Computed values

When In2Ga2Al3Sb7 (R3m) is calculated with PBEsol, the volume is 30.5 Å³/atom.
We ran r²SCAN on CGeSi₈ (R3m) and found that its volume is 18.4 Å³/atom.
We ran r²SCAN on Al₅As₂P₃ (R3m) (-2.4% equibiaxial strain in (0001)) (remark: without LO-TO splitting) and found that its highest Γ-point phonon frequency is 485 cm^-1.
When TlMgRhI6 (P312) is calculated with r²SCAN, the volume is 38.7 Å³/atom.